DFT results

[LAK on r2SCAN geometries] amorphous InGaZnO4, Ga atom (bonded to 4 O; 3.62 Å from the defect) at an O vacancy holding one H (charge -1; as H on metal; the missing O was bonded to 3 In and 1 Zn; nearest metals In at 1.7 Å, Zn at 1.7 Å, In at 2.1 Å, In at 2.5 Å and Ga at 3.6 Å) (remark: such values missed their lab check; a learned potential made the glass; it may ionize in a larger cell; metals trap two of the electrons, and in HSE06 such forms are almost never as stable as charge +1): ⁷¹Ga quadrupole coupling constant (C_Q) = -13.8 MHz